Computed values

| Compound | Case | Theory | Remark | Result |
|---|---|---|---|---|
| gaseous SiH3CH2 | - | ωB97M-V//ωB97X-D3(BJ) | - | ground-state spin degeneracy 2S+1 2 |
| gaseous Ni(EtCp)2 | - | ωB97M-V//ωB97X-D3(BJ) | - | ground-state spin degeneracy 2S+1 3 |
| gaseous MoSCl⁻ | anion of: chlorosulfidomolybdenum | ωB97M-V//ωB97X-D3(BJ) | - | spin degeneracy of the electronic ground state 5 |
| gaseous Sb(NMe2)⁺ | cation of: (dimethylamido)antimony | ωB97M-V//ωB97X-D3(BJ) | - | spin degeneracy of the electronic ground state 2 |
| gaseous RuCl2(CO)2⁻ | anion of: dicarbonyldichlororuthenium | ωB97M-V//ωB97X-D3(BJ) | - | spin degeneracy of the electronic ground state 2 |
| gaseous Sn(NMe2)2 | - | ωB97M-V//PBE0-D3(BJ) | - | ground-spin-state multiplicity 1 |
| gaseous AuMe3(thf) | thf: tetrahydrofuran | ωB97M-V//PBE0-D3(BJ) | - | ground-spin-state multiplicity 1 |
| gaseous ScCp2⁻ | anion of: bis(cyclopentadienyl)scandium | ωB97M-V//ωB97X-D3(BJ) | a ground state's spin is unsure; more diffuse functions might bind the anion more; the ion is at best metastable | spin degeneracy of the electronic ground state 3 |
| gaseous RhCp(py)⁻ | rearranged, anion of: (cyclopentadienyl)(pyridine)rhodium | ωB97M-V//ωB97X-D3(BJ) | - | spin degeneracy of the electronic ground state 2 |
| gaseous HfI(NMe2)⁻ | anion of: (dimethylamido)iodohafnium | ωB97M-V//ωB97X-D3(BJ) | - | spin degeneracy of the electronic ground state 2 |
| gaseous V(iBu)4 | - | ωB97M-V//PBE0-D3(BJ) | - | ground-spin-state multiplicity 2 |
| gaseous Mo(CO)5(PF3) | - | ωB97M-V//PBE0-D3(BJ) | - | ground-spin-state multiplicity 1 |
| gaseous Ta((CH3)3CN)(CH3NCH2)(N(CH3)2)2 | - | ωB97M-V//ωB97X-D3(BJ) | - | ground-state spin degeneracy 2S+1 2 |
| gaseous W(OSi(OH)(OSiH3)2)Cl4 | - | ωB97M-V//ωB97X-D3(BJ) | - | ground-state spin degeneracy 2S+1 2 |
| gaseous SnMeF | name: fluoro(methyl)tin | ωB97M-V//ωB97X-D3(BJ) | - | spin degeneracy of the electronic ground state 1 |
| gaseous IrHCl3⁻ | anion of: trichlorohydridoiridium | ωB97M-V//ωB97X-D3(BJ) | - | spin degeneracy of the electronic ground state 1 |